Computed values

A Ga atom (bonded to 4 O; 3.93 Å from the defect) at interstitial H (charge -1; as H on metal; nearest metals Ga at 1.8 Å, In at 2.0 Å, In at 2.1 Å, Ga at 3.0 Å and Ga at 3.6 Å) in amorphous In-Ga oxide (In:Ga = 1:2) was studied in LAK on r2SCAN geometries (remark: such values missed their lab check; a learned potential made the glass; usually not the lowest form at this charge), where its C_Q (e²qQ/h) of ⁷¹Ga equals 22.7 MHz.
One NH3 molecule in Si₃₀B₈O₇₂ glass (a borosilicate with cation ratio B:Si = 4:15) (at one cell's bottleneck, in a ring of 8 Si, 2 B and 10 O atoms, centred 2.02 Å from the nearest atom of the undisturbed glass, closest contact H to O 2.28 Å) was studied in r2SCAN+rVV10 (remark: not checked against measurements; the glass is a bond-switching model), where its E_a for permeation (highest transition state on the easiest route through the glass vs. the free gas) equals -0.09 eV, its energy barrier for diffusion along the easiest path through the glass (highest point minus lowest-energy site) equals 0.96 eV and its zero-point energy (ZPE) correction to the energy barrier for permeation equals 0.10 eV.
Within TASK on r2SCAN geometries, Y-doped GaN (P63mc, 2.78% of Ga sites substituted, 1.2×10²¹ cm⁻³) (periodic array of neutral dopants, at the undoped r2SCAN lattice, no spin-orbit coupling) (remark: not checked against measurements) is found to have a centroid of the Y d resonance in the conduction band with respect to the VBM of 6.17 eV, a bottom of the Y d level in the conduction band, measured from the valence band maximum of 5.94 eV, a maximum energy of the Y d band within the conduction band (VBM = 0) of 6.40 eV, an Y d-level occupancy (level in the CB) of 0.0 % and an Y character of the Y d level in the conduction band of 33 %.
Within r2SCAN on HSE06 geometries, La_Hf–V_O in zircon-type hafnium(IV) silicate (charge 0, spin 1/2, about Cs symmetry, nucleus: O with 1 Si at 1.61 Å and 2 Hf at 2.21 to 2.25 Å, 1.61 Å from the atom with the most spin) (remark: this charge is never the stable one) is found to have a ¹⁷O quadrupolar coupling constant C_Q of 3.43 MHz and a Voronoi atomic spin population ρ of 0.089 electrons.
Within r2SCAN+rVV10, the reaction Si-C + HBr → Si-Br + H-C of one molecule with one Si-C bond in non-crystalline SiC hydrogenated to 42 at.% H (cell formula Si₄₀C₄₄H₆₀) (at one 1.88 Å bond picked for a low transition state, with the attacked Si bonded to 3 C and 1 Si, and the leaving C to 2 H and 2 Si at angles of 111°, 111° and 112° to the bond) (remark: the glass is a bond-switching model) is found to have a ΔZPE of the pre-reaction complex (vs. free molecule + bare glass) of 0.04 eV, a zero-point energy (ZPE) contribution to the transition state energy, referenced to the isolated molecule and the empty glass of 0.00 eV and a ΔZPE of reaction (vs. free molecule + bare glass) of 0.15 eV.
Within r2SCAN+rVV10 on rev-vdW-DF2 geometries, an ordered monolayer of the thiol C10H5F17S (R-SH → RS* + H*, R = 1H,1H,2H,2H-perfluorodecyl, H* on a surface anion) on bare tetragonal SrTiO3(001), TiO2-ended (2.2 molecules per nm², 2 per cell) (remark: not checked against measurements) is found to have a ΔE_rxn per molecule (vs uncoated surface + gas, negative if favourable) of -2.08 eV.
Pd_Zr in ordered Hf₀.₅Zr₀.₅O₂ (space group Cmmm, orthorhombic) was studied in HSE (remark: a charge may not be stable), where its zero-phonon transition energy for electron capture by the q = -1 defect equals 2.90 eV, its d_FC (electron capture, initial charge state -1) equals 1.35 eV, its average phonon energy for electron capture in charge state -1 equals 74 meV, its lower bound on the electron–phonon coupling strength (Huang–Rhys S) for electron capture at defect charge -1 equals 18.3, its configuration-coordinate crossing-point barrier for electron capture by the -1 charge state equals 0.44 eV and its free-to-bound emission peak (radiative electron capture, initial q = -1) equals 1.54 eV.
diamond(100)-(2×1) whose dimer atoms each carry one H, with 2.0 HCl adsorbed per nm² (1.01 nm² cell) was studied in HSE06//r2SCAN+rVV10 (remark: a rebuilt layer, which a real surface needn't reach; r2SCAN+rVV10 missed its lab check on level shifts), where its change in the vacuum level from the unmodified surface, with potentials aligned deep in the slab equals 0.72 eV.